BiScS3 (space group P-1) by PBEsol → average volume per atom 24.1 Å3/atom
Co4PtPd2Ni3 (space group P4mm), at 5 GPa by r2SCAN → DOS near EF (about ±0.2 eV) 0.847 states/eV per atom, spin polarization around the Fermi energy -62.10 %, largest on-site spin moment 2.093 μ_B
ReVMo2Te8 (space group Imm2), under biaxial strain of +2% in the (010) plane by rev-vdW-DF2 (remark: doubtful: the result may have an error that comes from the set-up or the analysis) → calculated lowest direct bandgap 0.583 eV
Al4Ga2P3As3 (space group Pm), under biaxial strain of -0.5% in the (001) plane by MACE-MPA-0+D3(BJ) (machine-learned potential) → strain energy per atom 0.603 meV atom⁻¹, average in-plane stress (tensile positive) -0.907 GPa
Cd4MgO5 (space group I4/m), [100] axis strained uniaxially by +2% by HSE06 → average volume per atom 12.6 Å3/atom
CuCoIrTi (space group F-43m) by WC (remark: doubtful) → spin polarization around the Fermi energy -37.09 %
Al6Cu3Rh (space group P3m1) by r2SCAN → lattice constant a 4.140 Å, lattice parameter c 9.965 Å, crystallographic density Dx 5.113 g/cm^3, average nearest-neighbor distance 2.463 Å
Ga2Sc6N (space group Fm-3m) by r2SCAN → bulk modulus B 85 GPa
MgB2GeO6 (space group R-3), +3% shear strain between [1-100] and [0001] by TM → me* 1.06 mₑ
BiLiBa (space group P6_3/mmc), shear strain of +3.6% between the [0001] and [1-100] directions by r2SCAN (remark: doubtful) → me* 0.37 mₑ
Pt3Zn3Rh2 (space group C222) by HISS → DOS near EF (about ±0.2 eV) 0.510 states/eV per atom
Ir2MoIn (space group P4/mmm), in the unit cell of MgMoIr2 by WC+SOC → DOS near EF (about ±0.2 eV) 0.458 states/eV per atom, mean Fermi speed 6.041 10⁵ m/s